formula; space group; theory; mean atoms-in-molecules (AIM) basin volume for W [Å³]; mean atoms-in-molecules (AIM) basin volume for Co [Å³]
D019 WCo3; P63/mmc; DFT-r2SCAN; 13.5; 10.8